DFT results

Calculations on Au3Cu (Pm-3m) with LAK (remark: doubtful: it includes the strain energy of another functional's geometry) yield a formation enthalpy of 0.03 eV per atom. As measured, Au3Cu (phase not stated) has a formation enthalpy of -0.0417 eV/atom (298 K).

Calculations on triclinic C14H10N4O4 (P-1, triclinic) (uniaxial [100] strain of -1.6%) with r2SCAN+D3(BJ) yield a longest C bond length in the first coordination shell of 1.425 Å.

Calculations on tetragonal TiNi6As (P4/mmm, tetragonal) with r2SCAN-L (remark: doubtful: it includes the strain energy of another functional's geometry) yield a formation enthalpy of -0.28 eV per atom.

Calculations on triclinic C20H10I8O4 (P-1, triclinic) with SevenNet-l3i5+D3(BJ) (machine-learned potential) yield a Hill-averaged shear modulus GH of 4.66 GPa, an E_VRH of 12.43 GPa, a polycrystalline Poisson's ratio ν (Hill average) of 0.335, a vL (polycrystal) of 2.397 km s⁻¹, a S-wave velocity of the polycrystalline material of 1.194 km s⁻¹ and a θD from elastic constants of 158.0 K.

Calculations on rhombohedral CoNi2Si4 (R-3m, rhombohedral) (lattice fixed to that of PtNi2Si4) with r²SCAN yield an electronic density of states near the Fermi level (within about 0.2 eV) of 0.408 states/eV per atom, a Hill-averaged shear modulus GH of 64.62 GPa, an E_VRH of 165.6 GPa, a C11 of 199.7 GPa, a C12 of 118.8 GPa and a C13 of 57.65 GPa.

With WC, we obtain for CuGaTi2O6 (R3) (remark: doubtful: it includes the strain energy of another functional's geometry) a formation enthalpy of -2.33 eV per atom.

With MS1, we obtain for rhombohedral LuSiO (R-3m, rhombohedral) a formation enthalpy of -2.18 eV per atom.

With r²SCAN, we obtain for tetragonal LuGaAl2O6 (P4/mmm, tetragonal) an electronic density of states near the Fermi level (within about 0.2 eV) of 0.221 states/eV per atom.